Simulation summary

formula & symmetry & system & functional & remark & result \\
\hline
MnNiSi4 & P4/mmm & - & MACE-MPA-0 (machine-learned potential) & - & lowest q = 0 optical phonon frequency ν_opt (minus sign if imaginary) 87.73 1/cm \\
nevskite (bismuth monoselenide) & - & strained +4.5% in shear between [112̄0] and [0001] & LDA & - & E_strained − E_unstrained 6.157 meV per atom; shear stress τ 1.532 GPa \\
Ba₂AgLiTe₂F₂ & P4̄m2 & - & HSE06 & - & electron effective mass 0.30 mₑ \\
NbGeO4 & Cmmm & - & r2SCAN & - & cell volume per atom 10.6 Å³ per atom \\
LaNi₂S₄ & I4₁/a & AFM, alternating (110) planes & r2SCAN & doubtful: the cells may differ in a second way, such as a distortion that only some of them made, so their differences needn't come from the stated change & energy with respect to the ferromagnetically initialized state -7.82 meV per Ni atom \\
Hg₃Zn₄Te₇ & R3m & R3m chemical order, 43% hetero-pairs & PET-OMat-S (machine-learned potential) & - & cell volume per atom 32.6 Å³ per atom \\
CsCl₃ & R3̄m & - & PET-OMat-S (machine-learned potential) & - & cell volume per atom 51.2 Å³ per atom \\
ZrW₂AlC₂ & P6₃/mmc & - & LAK & doubtful: it includes the strain energy of another functional's geometry & heat of formation -0.31 eV atom⁻¹ \\
Hf₂Ni₂AlAs & I4̄2d & - & r2SCAN & - & cell volume per atom 16.7 Å³ per atom \\
MgLi2SiS4 & I-42m & - & PET-OMat-S (machine-learned potential) & - & isotropic shear modulus μ (Hill approximation) 20.85 GPa; VRH Young's modulus 54.10 GPa; second-order elastic constant C11 68.47 GPa; second-order elastic constant C12 40.75 GPa; second-order elastic constant C13 32.02 GPa; second-order elastic constant C33 57.57 GPa \\
Ca2Ir2Al & Immm & +1.5% uniaxial strain along [001] & PBEsol & - & density of states within about 0.2 eV of the Fermi energy 0.471 states/eV per atom; E_strained − E_unstrained 1.451 meV per atom; tension-positive uniaxial stress 1.543 GPa \\
La₂SiO₅ (lanthanum oxyorthosilicate) & C2/c & -1.5% equibiaxial strain in (001) & r2SCAN & - & longest Si–neighbour distance in the first coordination sphere 1.650 Å; strain along the (001) plane normal 0.858 % \\